Calculated properties

r²SCAN+rVV10 run on HfO2:Al (12.5 cat%) in the monoclinic P21/c phase with compensating V_O on 3.12% of sites, film constrained in plane to the (111) net of the polar phase, biaxially strained by -2%, own lowest-energy orientation, alloy modeled by one Hf28Al4O62 SQS (remark: not checked against measurements) finished: computed VBM–CBM gap (counting any defect levels) = 4.23 eV
r²SCAN+rVV10 run on layered hexagonal (held flat) Zn0.67Mg0.33O with Be on 16.7% of the cation sites, stress-free, one quasi-random Zn24Mg16Be8O48 cell (remark: the same calculation in HSE06 missed its lab check) finished: computed VBM–CBM gap (counting any defect levels) = 2.43 eV
HSE06 on r²SCAN+rVV10 geometries run on wurtzite AlN with 16.7% Cr on the cation sublattice, no applied stress, one quasirandom Al40Cr8N48 supercell, single-domain homogeneous reversal by way of the h-BN-type structure (remark: an electronic state is unsure) finished: computed VBM–CBM gap (at the transition state) = 2.08 eV
HSE06 on r²SCAN+rVV10 geometries run on non-polar orthorhombic (Pbcn) HfO2 with In on 12.5% of the cation sites and Nb on 12.5% of the cation sites, stress-free, one quasi-random Hf24In4Nb4O64 cell (remark: not checked against measurements) finished: computed VBM–CBM gap (counting any defect levels) = 5.02 eV
HSE06 on r²SCAN+rVV10 geometries run on t-phase Hf0.5Zr0.5O2 (space group P42/nmc) with 3.12 cation% In and 3.12 cation% Ta, zero external stress, random alloy modelled by one Hf15Zr15InTaO64 SQS (remark: not checked against measurements) finished: computed VBM–CBM gap (counting any defect levels) = 5.59 eV
DFT-LDA run on zinc blende AlN with Ca on 4.17% of the cation sites and Hf on 4.17% of the cation sites, stress-free, one quasi-random Al44Ca2Hf2N48 cell (remark: the same calculation in HSE06 missed its lab check) finished: computed VBM–CBM gap (counting any defect levels) = 1.98 eV
HSE06 on r²SCAN+rVV10 geometries run on Hf0.5Zr0.5O2 (polar orthorhombic Pca2₁) doped with Mg on 6.25% of the cation sublattice and charge-balanced by vacancies on 3.12% of O sites, (111) film, +2% biaxial strain, one Hf15Zr15Mg2O62 SQS (remark: not checked against measurements) finished: computed VBM–CBM gap (counting any defect levels) = 5.39 eV
HSE06 on r²SCAN+rVV10 geometries run on (Mg, Ta)-codoped w-AlN with Mg on 25% and Ta on 12.5% of cation sites, (0001)-oriented film at 0% biaxial strain, single Al30Mg12Ta6N48 special quasirandom structure, lowest unconstrained polarization-switching path found for 48 formula units finished: computed VBM–CBM gap (at the transition state) = 2.86 eV